Ni(tmeda) adsorbed on Al-terminated NiAl(100), tmeda: tetramethylethylenediamine / rev-vdW-DF2 / shortest Ni-Al distance (adsorbate Ni, surface Al): 2.33 Å / d_min(Ni_ads-Ni_surf): 2.68 Å / shortest N-Al distance (adsorbate N, surface Al): 2.27 Å / largest C-N bond length inside the adsorbate: 1.50 Å / intramolecular C–C bond length of the adsorbed species: 1.53 Å / nickel–nitrogen bond length in the adsorbate: 2.04 Å